Within RPBE on r2SCAN geometries, amorphous Ti₃₈B₂₅N₃₇ with one Ti atom replaced by Au (site average) (remark: not checked against measurements; a learned potential made the glass; some hops differ from the host atom's; sites were chosen for an easy hop of the host's atom) is found to have a binding energy to a neighbouring Ti vacancy (positive if they attract) of 0.03 eV. amorphous Ti₄₇N₃₃O₂₀ with one Ti atom replaced by Pd (site average) was studied in PBEsol on r2SCAN geometries (remark: not checked against measurements; a learned potential made the glass; only 2 sites gave a value; sites were chosen for an easy hop of the host's atom), where its binding energy to a neighbouring Ti vacancy (positive if they attract) equals -0.44 eV and its activation energy of the vacancy hop relative to Ti's own (barrier difference less binding) equals -0.35 eV. amorphous Ti₄₂C₁₇N₄₁ with one Ti atom replaced by Ge (site average) was studied in PBEsol on r2SCAN geometries (remark: not checked against measurements; a learned potential made the glass; some hops differ from the host atom's; sites were chosen for an easy hop of the host's atom), where its binding energy to a neighbouring Ti vacancy (positive if they attract) equals 0.54 eV.